{"compound": "CoCu", "space_group": "Cmmm", "method": "GGA-PBEsol", "formation energy per atom [eV/atom]": 0.20}
{"compound": "Ga₂NP", "space_group": "Cm", "method": "PET-OMAD-S (machine-learned potential)", "V/N [Å³/atom]": 15.4}